revPBE predicts that a 2D sheet of ordered MoS1.5Se0.5 (+1% in-plane biaxial strain) (remark: doubtful) has a valence band maximum below the vacuum level of 5.33 eV.